Simulation summary

hexagonal YCuP [P-6m2] by DFT (LDA) -> density of states within about 0.2 eV of the Fermi level 0.481 states/eV per atom, mean Fermi velocity 4.504 10⁵ m/s
tetragonal Ta2MoCo(110) [P4/mmm], 8.9 Å thick layer by DFT-PBEsol -> density of states within about 0.2 eV of the Fermi level 0.803 states/eV per atom
monoclinic Zr2CoGa(110) [P2_1/m], 9.1 Å thick layer by DFT-PBEsol -> density of states within about 0.2 eV of the Fermi level 1.054 states/eV per atom
tetragonal Zr3Ti2N5(110) [I4/mmm], 8.9 Å thick layer by DFT (r2SCAN) -> density of states within about 0.2 eV of the Fermi level 0.416 states/eV per atom
MnHgTe2 [R-3m] by DFT (r2SCAN) -> density of states within about 0.2 eV of the Fermi level 0.309 states/eV per atom, mean Fermi velocity 7.264 10⁵ m/s, spin polarisation near the Fermi level 54.83 %, largest spin moment on one atom 3.611 μB
trigonal MoRhCo2(11-20) [P3m1], 6.6 Å thick layer by DFT (LDA) -> density of states within about 0.2 eV of the Fermi level 1.413 states/eV per atom, spin polarisation near the Fermi level -34.78 %, largest spin moment on one atom 1.877 μB
orthorhombic AuF2 [Cmce], 2D form, 4 layers thick by SOGGA (remark: doubtful: the k-mesh, or the interpolation on it, may be too coarse) -> density of states within about 0.2 eV of the Fermi level 0.414 states/eV per atom
tetragonal RuPt(110) [P4/mmm], 5.7 Å thick layer by WC+SOC -> density of states within about 0.2 eV of the Fermi level 1.396 states/eV per atom
tetragonal BaMgPt2Al(100) [I-4m2], 4.3 Å thick layer by MVS (remark: doubtful) -> density of states within about 0.2 eV of the Fermi level 0.497 states/eV per atom
tetragonal YPt2GaGe(100) [P4/nmm], 6.2 Å thick layer by DFT-PBEsol -> density of states within about 0.2 eV of the Fermi level 0.602 states/eV per atom
monoclinic Y2Al3Si2(001) [C2/m], 19.3 Å thick layer by WC -> density of states within about 0.2 eV of the Fermi level 0.427 states/eV per atom
tetragonal Mg5In2Ga(100) [I4/mmm], 11.1 Å thick layer by hybrid DFT (HSE06) (remark: doubtful) -> density of states within about 0.2 eV of the Fermi level 0.375 states/eV per atom
tetragonal Co2NiAl(100) [I-4m2], 7.3 Å thick layer by DFT-PBEsol -> density of states within about 0.2 eV of the Fermi level 1.136 states/eV per atom, spin polarisation near the Fermi level -59.32 %, largest spin moment on one atom 1.731 μB
tetragonal La4AgAl(101) [P4/mmm], 10.9 Å thick layer by DFT (LDA) -> density of states within about 0.2 eV of the Fermi level 1.163 states/eV per atom
PdIrTe3 [Cmc21], (110) surface, 8.0 Å film by DFT (r2SCAN) -> density of states within about 0.2 eV of the Fermi level 0.535 states/eV per atom
orthorhombic LiO3(010) [Imm2], 9.9 Å thick layer by TASK -> density of states within about 0.2 eV of the Fermi level 0.197 states/eV per atom
Ti2InN [P63/mmc] by DFT (r2SCAN) -> density of states within about 0.2 eV of the Fermi level 0.535 states/eV per atom
cubic TaRu2Fe(110) [Fm-3m], 4.3 Å thick layer by DFT (LDA) -> density of states within about 0.2 eV of the Fermi level 1.099 states/eV per atom, spin polarisation near the Fermi level 2.61 %, largest spin moment on one atom 2.893 μB
tetragonal Sc2AgGa2(100) [P4/mbm], 6.7 Å thick layer by vdW-DF3-opt2 -> density of states within about 0.2 eV of the Fermi level 1.165 states/eV per atom
Fe3CoNi [P4mm], (110) surface, 6.9 Å film by DFT (r2SCAN) -> density of states within about 0.2 eV of the Fermi level 0.880 states/eV per atom, spin polarisation near the Fermi level -65.58 %, largest spin moment on one atom 3.132 μB
NiCu4 [I4/mmm], (101) surface, 5.0 Å film by vdW-DF-cx -> density of states within about 0.2 eV of the Fermi level 0.727 states/eV per atom
orthorhombic SrGaBi(110) [Pnma], 8.4 Å thick layer by hybrid DFT (HSE06) -> density of states within about 0.2 eV of the Fermi level 0.157 states/eV per atom
trigonal CoAg2Cu3(10-10) [P-3m1], 9.2 Å thick layer by PBEsol+SOC -> density of states within about 0.2 eV of the Fermi level 0.612 states/eV per atom, largest spin moment on one atom 1.665 μB, largest orbital moment on one atom, in size 0.109 μB
trigonal TaMo5 [P-3m1] by rev-vdW-DF2 -> density of states within about 0.2 eV of the Fermi level 0.552 states/eV per atom